Calculated properties

Within ωB97M-V with measured sublimation enthalpies, the reaction 3 MoO2F2(g) + 4 CH3CH2OH(g) → Mo(s) + 2 MoOF3(g) + 8 CO(g) + 12 H2(g) (remark: this method missed its lab check) is found to have an enthalpy of reaction at 298 K of 10.11 eV. Within ωB97M(2) with measured sublimation enthalpies, the reaction IrCp(CO)2(g) + 5 HCOOH(g) → Ir(s) + 12 CO(g) + 15/2 H2(g) (remark: the same calculation in ωB97M-V missed its lab check) is found to have an enthalpy of reaction at 298 K of 8.45 eV. Within ωB97M(2) with measured sublimation enthalpies, the reaction RhCl(CO)2(g) + 1/6 Al(CH3)3(g) → Rh(s) + 1/6 AlCl3(g) + 1/2 CH3Cl(g) + 2 CO(g) (remark: the same calculation in ωB97M-V missed its lab check) is found to have an enthalpy of reaction at 298 K of -0.63 eV. Within ωB97M(2) with measured sublimation enthalpies and rev-vdW-DF2's formation energy of the solid, the reaction 2 RuCl4(g) + 7 [Al(CH3)2Cl]2(g) → Ru2Al3(s) + 11 Al(CH3)Cl2(g) + 17 CH3(g) (remark: the same calculation in ωB97M-V missed its lab check) is found to have an enthalpy of reaction at 298 K of 22.75 eV. Within CCSD(T) with measured sublimation enthalpies, ruthenium deposition via RuCl4(g) → Ru(s) + 2 Cl2(g) is found to have an enthalpy of reaction at 298 K of 0.99 eV. Within CCSD(T) with measured sublimation enthalpies and rev-vdW-DF2's formation energy of the solid, the reaction Ni(tmeda)Cl2(g) + 5/6 Si3H8(g) → NiSi2(s) + tmeda(g) + 1/2 SiCl4(g) + 10/3 H2(g) (tmeda: tetramethylethylenediamine) is found to have an enthalpy of reaction at 298 K of -1.92 eV. Within CCSD(T) with measured sublimation enthalpies and rev-vdW-DF2's formation energy of the solid, the reaction Ti(C6H6)2(g) + 3 Al(CH3)3(g) → Al3Ti(s) + 7/2 C6H6(g) + 9 H2(g) is found to have an enthalpy of reaction at 298 K of 1.76 eV. the reaction 4/3 Al(N(CH3)2)3(g) + 1/2 [RhCl(PF3)2]2(g) → RhAl(s) + 1/3 AlCl3(g) + 2 PF3(g) + 4 CH3NCH2(g) + 2 H2(g) was studied in ωB97M(2) with measured sublimation enthalpies and rev-vdW-DF2's formation energy of the solid (remark: the same calculation in ωB97M-V missed its lab check), where its enthalpy of reaction at 298 K equals 3.53 eV. Within ωB97M-V with measured sublimation enthalpies and rev-vdW-DF2's formation energy of the solid, the reaction MoO2Cl2(g) + 10 SiH3Cl(g) → MoSi2(s) + 6 SiCl2(g) + 2 SiO(g) + 15 H2(g) (remark: this method missed its lab check) is found to have an enthalpy of reaction at 298 K of 6.38 eV. Within ωB97M(2) with measured sublimation enthalpies and rev-vdW-DF2's formation energy of the solid, the reaction Co(acac)3(g) + 9/2 SiH2I2(g) → CoSi2(s) + 5/2 SiI2(g) + 9/2 C2H2(g) + 6 CO(g) + 21/2 H2(g) + 4 I(g) (acac: acetylacetonate) (remark: the same calculation in ωB97M-V missed its lab check) is found to have an enthalpy of reaction at 298 K of 25.85 eV. Within ωB97M-V with measured sublimation enthalpies and rev-vdW-DF2's formation energy of the solid, the reaction 2/3 Ru3(CO)12(g) + 3 SiH4(g) → Ru2Si3(s) + 8 CO(g) + 6 H2(g) (remark: this method missed its lab check) is found to have an enthalpy of reaction at 298 K of -0.69 eV. the reaction Ta(CH3O)5(g) + 2 SiH3N(CH3)2(g) → TaSi2(s) + 2 CH3NCH2(g) + 5 CO(g) + 23/2 H2(g) was studied in ωB97M-V with measured sublimation enthalpies and rev-vdW-DF2's formation energy of the solid (remark: this method missed its lab check), where its enthalpy of reaction at 298 K equals 9.88 eV.